compound  symmetry  system  functional  result
HfMn3Ga8  P3m1  -  GGA-PBEsol  formation energy per atom 0.12 eV atom⁻¹
Mn2Fe3Co2  Cm  +1.8% shear strain between [010] and [001]  r²SCAN  magnetic moment per atom 2.67 Bohr magnetons per atom